Simulation summary

HCHO* dissociation to HCO* + H* on PF3/Mo(110) with 3.6 PF3 species/nm², cell cross-section 1.12 nm^2; harmonic transition-state theory on r²SCAN+rVV10//rev-vdW-DF2 (remark: the same calculation in rev-vdW-DF2 missed its lab check on clean surfaces' barriers; any barrier to entering the layer is left out); log10(sr) at 300 °C, with sr the reactive sticking coefficient without blocking by the layer 0.0
sapphire (Al2O3), Sn replacing Al, total magnetic moment 1 μB for q = 0 and 0 μB for q = -1; HISS (remark: one charge is never the lowest (negative U); such values missed their lab check); energy released on relaxing charge state 0 from the equilibrium geometry of charge state -1 to its own 1.64 eV; Huang–Rhys factor for lattice relaxation after the charge-state change -1 → 0, evaluated in charge state 0 32; effective vibrational energy ħΩ of the charge 0 state along the 0/-1 configuration coordinate 45 meV; energy released on relaxing charge state -1 from the equilibrium geometry of charge state 0 to its own 1.72 eV; Huang–Rhys factor for lattice relaxation after the charge-state change 0 → -1, evaluated in charge state -1 35; effective vibrational energy ħΩ of the charge -1 state along the 0/-1 configuration coordinate 43 meV
homogeneous gas-phase protolytic reaction between TaCl5 and CH3CH2OH producing Ta(CH3CH2O)Cl4 and HCl; PW6B95-D3(BJ)//ωB97X-D3(BJ) (remark: the same calculation in ωB97M-V missed its lab check on transition metals' reaction enthalpies); ΔHr(T = 298 K) -35.1 kJ mol⁻¹
isolated O atom on unsupported monolayer WSe2 (1H phase) with one upper-surface Se vacancy, at the TS for diffusion through the layer; HSE06-D3(BJ) on r²SCAN+rVV10 geometries (remark: the highest hop lies on one face, not in the crossing); calculated electronic bandgap at the Gamma point (periodic sheet, 80 atoms) 1.49 eV
rutile GeO2 (space group No. 136), Os replacing Ge, charge +1, spin 3/2, about D2h symmetry, nucleus: O with 2 Ge at 1.89 Å and 1 Os at 1.94 Å, 1.94 Å from the atom with the most spin, mean of 2 alike; r²SCAN on HSE06 geometries (remark: the ground state is unsure; in a test radical the isotropic part was over 25% off the all-electron value); ¹⁷O A_iso -3.72 MHz; anisotropic ¹⁷O hyperfine coupling constant b (A∥ = a + 2b) -3.97 MHz
O monovacancy close to the am-Al2O3/beta-Ga2O3(-201) heterointerface, within a-Al2O3, 1.1 Å beyond interface 1, first shell of 3 Al; TASK (remark: one site in one model; shallow levels aren't counted; a lower structure may be missing); preferred charge state for Fermi level at VBM (β-Ga2O3) 2 e; stable charge state q for EF at conduction-band minimum of β-Ga2O3 0.00 e
reactant complex of the gas-phase abstraction Rh(Me-amd)(CO)2 + O → Rh(CH3NC(CH3)NCH2)(CO)2 + OH, triplet; Me-amd: N,N'-dimethylacetamidinate; r²SCAN-D4//ωB97X-D3(BJ) (remark: not checked against measurements); ΔH_298 with respect to the isolated reactants -130.9 kJ mol⁻¹
amorphous Ga-Zn oxide (Ga:Zn = 1:1), Ga atom (neighbours O at 1.81, 1.88, 1.92, 2.04 and 2.08 Å; nearest metal Ga at 2.88 Å; 4.88 Å from the defect) at an O vacancy (charge +1; the missing O was bonded to 2 Ga and 1 Zn; nearest metals Ga at 1.6 Å, Ga at 2.0 Å, Zn at 2.4 Å, Zn at 3.1 Å and Zn at 3.2 Å); HSE06 on r²SCAN geometries (remark: a learned potential made the glass; this form is never the stable one in HSE06); s contribution to the local spin moment in the PAW sphere 0.002 electrons; on-site p spin magnetisation within the PAW radius 0.003 electrons; local d spin magnetization in the PAW sphere 0.002 electrons